Simulation summary

Formula  Symmetry  Case  Method  Result
Pd9AgZn2  P4/mmm  neutral Ag-on-Zn antisite, 48-atom cell  DFT-r2SCAN  avg. 1NN radial relaxation around the defect (+ outward, − inward) 0.043 angstrom; maximum atomic displacement in the host lattice 0.054 angstrom
RbTlS  R3m  Ra substituting for Rb, 1 in 12  DFT-HSE06  lattice parameter along the a axis 4.492 angstrom; unit-cell edge length c 18.66 angstrom; average nearest-neighbor distance at the 3-coordinate dopant site 3.082 angstrom; change in average atomic volume 3.054 %